With DFT-PBEsol, we obtain for 2H-SiC (P63mc) (+1.2% uniaxial strain along [0001]) a mean transverse strain of -0.103 %.